Simulation summary

copper cobaltite (space group I41/amd), (121) face | r2SCAN (remark: may be polar) | surface energy σ: 1.65 J m⁻²
Sc4Ga4Ti7GeNb4Sb4O48 (space group Cm), (010) face | r2SCAN | surface energy σ: 1.02 J m⁻²
AgCd3 (space group Fm-3m), (111) surface | r2SCAN (remark: perhaps lowered by a distortion) | surface energy σ: 0.62 J m⁻²
Zn3SbTe2 (space group P3m1), (11-21) face | r2SCAN+rVV10 | surface energy σ: 0.43 J m⁻²
LiGe2Br5 (space group Cm), (111) face | r2SCAN+rVV10 | surface energy σ: 0.17 J m⁻²
La4As2O4S5 (space group P1), (102) face | r2SCAN+rVV10 | surface energy σ: 0.74 J m⁻²
Zn2HfTiN4 (space group Pc), (011) face | r2SCAN | surface energy σ: 1.74 J m⁻²
Gd2Ta2O5N2 (space group I4122), (213) face | r2SCAN | surface energy σ: 1.38 J m⁻²
MgNi3O7 (space group P63), (10-13) surface, no spin | r2SCAN (remark: may be polar) | surface energy σ: 1.37 J m⁻²
BaMgCdBiSb (space group P2/m), (101) face | r2SCAN | surface energy σ: 0.47 J m⁻²
Cr3Si4 (space group I4/mmm), (001) face, nonmagnetic calculation | r2SCAN | surface energy σ: 2.52 J m⁻²
Rb2BrCl5 (space group Pmn21), (102) surface | r2SCAN+rVV10 | surface energy σ: 0.25 J m⁻²